PBEsol gives tetragonal AuCu2Al (P4/mmm) (on the lattice of PdCu2Al) an elastic constant C13 of 164.6 GPa, an elastic constant C33 of 251.8 GPa, an elastic constant C44 of 84.85 GPa and a Poisson's ratio (Hill average) of 0.373. r2SCAN+D3(BJ) gives rhombohedral Sr2TeBr2 (R-3m) an elastic constant C13 of 10.90 GPa, an elastic constant C33 of 20.24 GPa, an elastic constant C44 of 6.94 GPa and a Poisson's ratio (Hill average) of 0.279. PBEsol predicts that rhombohedral InScZnO4 (R3m) has an elastic constant C13 of 95.59 GPa, an elastic constant C33 of 227.0 GPa, an elastic constant C44 of 51.46 GPa, a Poisson's ratio (Hill average) of 0.347, a longitudinal speed of sound in a polycrystal of 6.457 km/s and a transverse speed of sound in a polycrystal of 3.127 km/s. r²SCAN gives tetragonal ordered NaIn0.5Al0.5S2 (I-4) an elastic constant C13 of 32.51 GPa, an elastic constant C33 of 29.74 GPa, an elastic constant C44 of 21.29 GPa, a Poisson's ratio (Hill average) of 0.344, a longitudinal speed of sound in a polycrystal of 4.349 km/s and a transverse speed of sound in a polycrystal of 2.119 km/s. r²SCAN predicts that tetragonal Hf2MoPt (P4/mmm) has an elastic constant C13 of 118.4 GPa, an elastic constant C33 of 303.9 GPa, an elastic constant C44 of 61.01 GPa, a Poisson's ratio (Hill average) of 0.334, a longitudinal speed of sound in a polycrystal of 4.290 km/s and a transverse speed of sound in a polycrystal of 2.144 km/s. PBEsol predicts that Be2Zn2STe3 (R3m) has an elastic constant C13 of 32.03 GPa, an elastic constant C33 of 124.3 GPa, an elastic constant C44 of 28.91 GPa, a Poisson's ratio (Hill average) of 0.266, a longitudinal speed of sound in a polycrystal of 4.503 km/s and a transverse speed of sound in a polycrystal of 2.542 km/s. HISS predicts that trigonal KIrS2 (P-3m1) has an elastic constant C13 of 38.85 GPa, an elastic constant C33 of 122.0 GPa, an elastic constant C44 of 33.92 GPa, a Poisson's ratio (Hill average) of 0.261, a longitudinal speed of sound in a polycrystal of 4.880 km/s and a transverse speed of sound in a polycrystal of 2.774 km/s. PBEsol predicts that hexagonal SrLiSb (P63/mmc) has an elastic constant C13 of 20.53 GPa, an elastic constant C33 of 48.63 GPa, an elastic constant C44 of 31.54 GPa, a Poisson's ratio (Hill average) of 0.178, a longitudinal speed of sound in a polycrystal of 4.125 km/s and a transverse speed of sound in a polycrystal of 2.582 km/s. r²SCAN predicts that tetragonal FeAlSn (I4mm) (on the lattice of FeAlGe) has an elastic constant C13 of 222.4 GPa, an elastic constant C33 of 449.6 GPa, an elastic constant C44 of 159.8 GPa, a largest spin moment on one atom of 1.212 μB, a Poisson's ratio (Hill average) of 0.318 and a longitudinal speed of sound in a polycrystal of 6.950 km/s. rev-vdW-DF2 gives rhombohedral AsAt3 (R-3) an elastic constant C13 of 7.85 GPa, an elastic constant C33 of 22.84 GPa, an elastic constant C44 of 6.85 GPa and a Poisson's ratio (Hill average) of 0.255. PBEsol predicts that tetragonal RuPt6Ni (P4/mmm) (on the lattice of RuIr6Ni) has an elastic constant C13 of 303.8 GPa, an elastic constant C33 of 492.7 GPa, an elastic constant C44 of 158.4 GPa, a Poisson's ratio (Hill average) of 0.344, a longitudinal speed of sound in a polycrystal of 5.170 km/s and a transverse speed of sound in a polycrystal of 2.524 km/s. WC predicts that CuAlS2 (P42/m) (remark: doubtful: it relaxed to a cell whose proportions differ from the given one's by over 8%) has an elastic constant C13 of 5.48 GPa, an elastic constant C33 of 72.21 GPa, an elastic constant C44 of 3.01 GPa, a Poisson's ratio (Hill average) of 0.321, a longitudinal speed of sound in a polycrystal of 3.254 km/s and a transverse speed of sound in a polycrystal of 1.671 km/s.